Calculated properties

Ba2LaIr3O12 [R-3m] by HSE06 => highest Ir on-site moment magnitude within atom-centered spheres 0.72 Bohr magnetons, highest O on-site moment magnitude within atom-centered spheres 0.36 Bohr magnetons
Zn2NI [No. 62] by HSE06 => computed band gap E_g 2.93 eV
MgPt9Zn2 [No. 123] by r2SCAN => mean atomic volume 14.9 Å³ per atom
K2MgBr6 [No. 12] by r2SCAN+rVV10 => avg. Bader vol. (K) 21.4 Å³, avg. Bader vol. (Mg) 6.2 Å³, avg. Bader vol. (Br) 38.5 Å³
Nb3TeICl6 [No. 156] by HSE06 => computed lowest direct bandgap 1.57 eV, computed energy gap including spin-orbit interaction 1.56 eV, computed spin-orbit-corrected direct band-gap energy 1.56 eV
Sn2P2S6 [C2/m] by r2SCAN+rVV10 => average QTAIM charge of Sn 1.09 e, average QTAIM charge of P 1.38 e, average QTAIM charge of S -0.82 e
Rb2YPaTe4 [No. 10] by r2SCAN+rVV10 => shortest Y–Te distance 3.11 angstrom, shortest Pa–Te distance 3.15 angstrom, shortest Rb–Te distance 3.58 angstrom
LiBa2PaS5 [No. 36] by r2SCAN+rVV10 => avg. Bader vol. (Li) 3.7 Å³, avg. Bader vol. (Ba) 26.6 Å³, avg. Bader vol. (Pa) 19.0 Å³, avg. Bader vol. (S) 32.0 Å³